single cesium adatom on a suspended pristine graphene membrane
functional: HSE06+rVV10 on r2SCAN+rVV10 geometries
remark: the same calculation in r2SCAN+rVV10 missed its lab check
E_bind at the most favourable binding site, free-atom reference, positive when bound: 1.65 eV
E_TS − E_free atom for penetration through the sheet: 18.27 eV

a-Si3N4 with 4.3 NH2/nm² and 4.3 NH/nm², reaction Mo(CO)6 → MoC6O6(NH2)* (in which the surface's Si-N bond parts, with what it took from the surface in brackets) at a full inhibitor layer of hexafluoroacetylacetone (enol) (bound by Hhfac + NH2* → C5HO2F6* + NH3; 1.7 per nm²), less one molecule per cell,, 1.16 nm² cell, gas at 10 Pa
functional: transition-state theory on optB88-vdW//r2SCAN+rVV10
remark: not checked against measurements; its edge-sharing tetrahedra may be unusually reactive; one patch of a glass that a learned potential made; the slab has a lower form; with estimated vibrations
lg(r_net / s⁻¹) per site, competing pathways excluded, T = 150 °C: -9.5
lg(r_net / s⁻¹) per site, competing pathways excluded, T = 250 °C: -8.1
lg(r_net / s⁻¹) per site, competing pathways excluded, T = 350 °C: -8.2

reaction H2* → 2 H* on Sc/Si-terminated ScSi(010) (axes c < a < b)
functional: r2SCAN+rVV10//rev-vdW-DF2
remark: the same calculation in rev-vdW-DF2 missed its lab check; the program warned about an electronic state
forward activation barrier from the adsorbed reactant: 0.59 eV
transition-state energy referenced to the vapor-phase reactant: 0.35 eV

gaseous Al(NEt2), name: (diethylamido)aluminium
functional: ωB97M-V without VV10//ωB97X-D3(BJ)
μ: 1.42 D

Al_W defect in an MIM stack of amorphous Al2O3 between W(110) electrodes with an excess of 6.2 O/nm², in the electrode's outer plane at interface 1, at a site bonded to 2 O + 6 W, 8.8×10¹³ per cm²
functional: DFT (PBEsol)
remark: one site in one model
Bader partial charge of Al: 1.52 e

free-standing (10-10)-cut membrane of corundum-structured Al2O3 (R-3c) comprising 8 cationic layers, indexed on a 4.8 × 4.8 × 13.0 Å cell, bare
functional: r2SCAN+rVV10
remark: not checked against measurements
cation layer 1–2 spacing (surface layer = 1, avg. of both sides): 1.370 Å
cation layer 2–3 spacing (surface layer = 1, avg. of both sides): 1.477 Å
cation layer 3–4 spacing (surface layer = 1, avg. of both sides): 1.309 Å
cation layer 4–5 spacing (surface layer = 1, avg. of both sides): 1.440 Å

appearance of O⁺ from gaseous NOI under electron impact (co-products: NI + 2 e⁻)
functional: B2GP-PLYP-D3(BJ)//ωB97X-D3(BJ)
remark: not checked against measurements
thermodynamic threshold energy at 0 K: 19.06 eV

adsorbate-free Ru(0001), band of the antisymmetric Ru-O stretch of O bonded to three Ru (2 modes per cell) at the reacting site after the step MoO2Cl2 → MoOCl2* + O*, 1.0 nm² cell
functional: rev-vdW-DF2
remark: such values missed their lab check in r2SCAN+rVV10; the product may have lower forms
intensity-weighted ⟨ν̃_harm⟩: 418 cm-1

gas-phase dissociation Ti(NMe2)2 → Ti(NMe2) + NMe2
functional: ωB97M-V//ωB97X-D3(BJ)
remark: not checked against measurements; a ground state's spin is unsure
bond dissociation energy at 0 K: 3.46 eV

Ni in Fm-3m, cubic, Cl in an interstitial position, ferromagnetic, most stable site, Cl next to 6 Ni
functional: RPBE
Cl Bader charge: -0.64 e
volume of the Cl atom's Bader basin: 11.9 Å3
magnetic moment on the Cl atom: 0.06 μB
Δμ_tot relative to the defect-free crystal: -2.4 μB

gaseous SiMe(NEt2), name: (diethylamido)(methyl)silicon
functional: ωB97M-V without VV10//ωB97X-D3(BJ)
μ: 2.09 D

MoCl4* → MoCl3* + Cl* on Mo(111)
functional: RPBE//rev-vdW-DF2
remark: this method puts whole depositions too far uphill
surface reaction energy ΔE, each adsorbate in its own cell: -2.28 eV

gas-phase ion-pair formation e⁻ + CuCp(PMe3) → Cu(PMe3)⁺ + Cp⁻ + e⁻
functional: PBE0-D3(BJ)//ωB97X-D3(BJ)
remark: not checked against measurements
thermodynamic threshold energy at 0 K: 6.95 eV

gaseous CHCl2I, name: dichloroiodomethane
functional: PBE0-D3(BJ)//ωB97X-D3(BJ)
remark: not checked against measurements
EA (vertical): 0.27 eV
AEA to a weakly bound anionic complex of fragments: 1.62 eV

electron-attachment-induced cleavage of vapor-phase IrFCl into neutral IrCl and the atomic fluorine anion
functional: PBE0-D3(BJ)//ωB97X-D3(BJ)
remark: not checked against measurements
thermodynamic threshold energy at 0 K: 1.38 eV

Pt5AgSi in P4/mmm, (110) top surface, current in that plane and perpendicular to [1-10], single crystal with fully diffuse surfaces
functional: r2SCAN + a Boltzmann size-effect model
remark: not checked against measurements; its bulk resistivity comes from a calculation that missed its lab check
ρ(295 K) of a square wire, w = h = 5 nm: 31.1 uOhm cm
ρ(295 K) of a square wire, w = h = 10 nm: 23.2 uOhm cm
ρ(295 K) of a square wire, w = h = 20 nm: 19.1 uOhm cm

c-Si, defect pair of O in an interstitial position and H in an interstitial position, charge +1, Cs symmetry, local vibrational mode: the highest of 4, an asymmetric Si-H-Si stretch
functional: r2SCAN meta-GGA
remark: rough, as the stretch pulls hard on its neighbours
ν_harm: 1949 cm-1
vibrational wavenumber in the harmonic approximation using a cell with 64 sites and a single k point: 1933 cm-1
harmonic LVM frequency ω after D-for-H substitution at the defect: 1389 cm-1

Ni cluster with 6 atoms on Ta(110), lowest flat-lying form
functional: r2SCAN+rVV10
shortest Ni-Ni bond length in the cluster: 2.55 Å
shortest distance to a surface Ta atom: 2.37 Å
total Bader charge of the cluster: -3.21 e
m_s of the cluster (Hirshfeld, net): 0.0 μB
cluster adhesion energy referenced to the unrelaxed gas-phase cluster in its supported shape (positive means bound): 20.23 eV

gaseous TiBr4, name: titanium tetrabromide
functional: binary-encounter-Bethe (BEB) theory on Hartree-Fock orbitals with an ωB97M-V threshold
remark: not checked against measurements; Hartree-Fock's electronic state may differ from DFT's
100 eV total electron ionisation (EI) cross-section: 17.0 Å²
200 eV total electron ionisation (EI) cross-section: 13.0 Å²
500 eV total electron ionisation (EI) cross-section: 7.36 Å²
1000 eV total electron ionisation (EI) cross-section: 4.41 Å²

OH-terminated m-HfO2(-111) (terminal OH: 2.3 nm⁻², bridging OH: 2.3 nm⁻²), surface O atom (bonded to 3 Hf, and to Ti of the adsorbate; 1.2 Å below the adsorbate-free surface's top heavy atom) beside the adsorbed product of the step O-H* + TiCl4 → O-TiCl3* + HCl, coverage 0.76 per nm²
functional: HSE06 ΔSCF on r2SCAN+rVV10 geometries
remark: its lab check passed, but had no case like this; the product may have lower forms
O 1s binding energy (referenced to the vacuum level of the adsorbate-free surface, calibrated to one measured line): 535.36 eV
O 1s core-level shift with respect to the substrate line: 0.16 eV

gas-phase reaction AsH2(NiPr2) → AsH2 + NiPr2
functional: r2SCAN-D4//PBE0-D3(BJ)
remark: not checked against measurements
bond dissociation enthalpy at 298 K: 186.8 kJ/mol

gaseous ZnCp2, name: bis(cyclopentadienyl)zinc
functional: binary-encounter-Bethe (BEB) theory on Hartree-Fock orbitals with an ωB97M-V threshold
remark: not checked against measurements
8 eV total electron ionisation (EI) cross-section: 0.0580 Å²
10 eV total electron ionisation (EI) cross-section: 1.18 Å²
12 eV total electron ionisation (EI) cross-section: 2.71 Å²
15 eV total electron ionisation (EI) cross-section: 4.96 Å²
20 eV total electron ionisation (EI) cross-section: 9.72 Å²
30 eV total electron ionisation (EI) cross-section: 16.9 Å²

Q³ α-cristobalite SiO2(101) surface (4.9 SiOH nm⁻²), band of the O-H stretch of hydrogen-bonded OH bonded to Si (the 3rd highest in wavenumber of 3 such; one mode per cell) at the reacting site after the step O-H* + Si(nPr)(OMe)3 → O-Si(nPr)(OMe)2* + MeOH, 1.6 nm² cell
functional: r2SCAN+rVV10
remark: the product may have lower forms
average interatomic distance in the bonds that stretch: 0.984 Å
longitudinal Cartesian force constant between the bonded atoms: 38.8 eV/Å²
hydrogen-bonding distance r(H···O): 1.70 Å

InGaZnO4 in P2/m, Al on Ga's site next to interstitial O, Ga and Zn ordered in rows, charge 0, Cs symmetry, local vibrational mode: the 2nd highest of 2, shared by the defect's O and Al
functional: r2SCAN meta-GGA
remark: may lie within the host's longitudinal optical band
kinetic energy distribution (KED) fraction for the O atom in the defect: 0.44
kinetic energy distribution (KED) fraction for the Al atom in the defect: 0.21
modal KE fraction (O neighbour, 1.85 Å from defect Al): 0.07
modal KE fraction (O neighbour, 1.83 Å from defect Al): 0.02

AlH2(acac)* on Al–Ir-terminated IrAl(110), acac: acetylacetonate
functional: rev-vdW-DF2
remark: a bond is so stretched that an adsorbate may be little more than its pieces
minimum adsorbate–surface Al–Ir distance: 2.44 Å
shortest adsorbate-surface Al-Al bond length: 2.96 Å
minimum adsorbate–surface H–Ir distance: 1.64 Å
longest C-C bond length in the adsorbate: 1.49 Å
aluminum–oxygen bond length in the adsorbate: 1.82 Å
carbon–oxygen bond length in the adsorbate: 1.30 Å

rutile SnO2 in P42/mnm, Ta on Sn's site next to a vacancy of Sn, charge -3, atom: O with 2 Sn at 1.92 to 1.95 Å, 2.2 Å from the defect
functional: HSE06 ΔSCF on r2SCAN geometries
remark: such values missed their lab check
O 1s BE shift vs. pristine crystal: -2.63 eV

a-In–Ga–Zn–O with cation ratio In:Ga:Zn = 1:1:4, In atom (neighbours O at 2.16, 2.18, 2.21, 2.26, 2.35 and 2.39 Å; nearest metal Ga at 3.12 Å; 2.72 Å from the defect) at interstitial H (charge +1; as a hydroxyl; nearest metals Zn at 2.5 Å, Zn at 2.5 Å, In at 2.6 Å, Zn at 2.7 Å and In at 2.7 Å)
functional: LAK on r2SCAN geometries
remark: such values missed their lab check, which had only other elements; a learned potential made the glass; includes a lasting rearrangement of the glass
quadrupole coupling constant C_Q of ¹¹⁵In: 230 MHz
η_Q: 0.07

clean tungsten (110) surface, bis(cyclopentadienyl)dimethylhafnium adsorbed on a full inhibitor layer of pyridine (bound by pyridine → C5H4N* + ½ H2; 4.7 per nm²), 1.48 nm² cell
functional: transition-state theory on r2SCAN+rVV10
remark: not checked against measurements; with estimated vibrations
Arrhenius E_des for intact molecular desorption at 250 °C: 0.58 eV
log10(ν_des / s⁻¹) for desorption of the intact molecule at 250 °C: 17.8
decadic logarithm of the molecular desorption rate constant in s⁻¹ at 150 °C: 10.9
decadic logarithm of the molecular desorption rate constant in s⁻¹ at 250 °C: 12.2

NiSi in Pnma, orthorhombic, Ge randomly substituted for Si, 12.0 per 100 lattice sites, or 24% of the Si sites
functional: LDA on PBEsol geometries
Fermi-level DOS per atom: 0.28 states/(eV atom)

ReBe2 in P6_3/mmc, hexagonal
functional: DFT (PBEsol)
remark: not checked against measurements
ρ₀λ product along a (constant mean free path approximation): 11.0 ×10⁻¹⁶ Ω m²
resistivity–mean free path product for transport along c, constant-λ approximation: 7.44 ×10⁻¹⁶ Ω m²
ρλ averaged over directions at constant λ: 9.51 ×10⁻¹⁶ Ω m²

In-Ga-O in the amorphous phase (In:Ga at. ratio 1:2), Ga atom (bonded to 5 O; 3.54 Å from the defect) at an O vacancy holding two H (charge +2; as one H on metal and a hydroxyl; the missing O was bonded to 1 In and 2 Ga; nearest metals Ga at 1.8 Å, In at 2.1 Å, Ga at 2.2 Å, In at 3.3 Å and Ga at 3.6 Å)
functional: HSE06 on r2SCAN geometries
remark: such values missed their lab check; a learned potential made the glass; the structure isn't a minimum in HSE06
NQCC C_Q for Ga-71: 15.0 MHz

5-layer stack of WSe2 in AbA CaC AcA BaB AbA stacking, sites lettered from the bottom, anions in capitals
functional: rev-vdW-DF2 with spin-orbit coupling
remark: not checked against measurements
calculated electronic band gap: 0.91 eV